First-principles data

At the r2SCAN level, BeAl₂C₂ (P4̄m2) shows a magnetic moment of 0.00 μB per atom.